Simulation summary

Formula  Symmetry  Method  Remark  Enthalpy of mixing ΔH_mix from the Cmcm end members Sb₂O₅ and Nb₂O₅ [meV atom⁻¹]
NbSb₃O₁₀  Cm  GGA-PBE  doubtful: it includes the strain energy of another functional's geometry  8.049
NbSbO5  Cmc21  GGA-PBE  doubtful: it includes the strain energy of another functional's geometry  16.07